Calculated properties

We ran rev-vdW-DF2 on atomic P on the Al-terminated Al3Ti(110) surface (1.4 P atoms/nm², most stable site) and found that its frozen-host frequency of the lowest-lying of the three vibrational modes of the phosphorus atom is 178 1/cm, its P vib. freq. (fixed host, 2nd highest of 3 modes) is 231 1/cm and its ν_max(P) (highest of 3 modes, fixed host) is 302 1/cm.